| Compound | Case | Theory | Remark | ⁶⁷Zn quadrupole coupling constant (C_Q) [MHz] |
|---|---|---|---|---|
| amorphous InGaZnO4 | Zn atom (bonded to 5 O; 2.88 Å from the defect) at interstitial H (charge -1; as a hydroxyl; nearest metals Zn at 2.4 Å, Zn at 2.4 Å, Zn at 2.4 Å, Zn at 2.9 Å and Zn at 3.0 Å) | LAK on r²SCAN geometries | such values missed their lab check; a learned potential made the glass; metals trap two of the electrons, and in HSE06 such forms are almost never as stable as charge +1; includes a lasting rearrangement of the glass | -16.7 |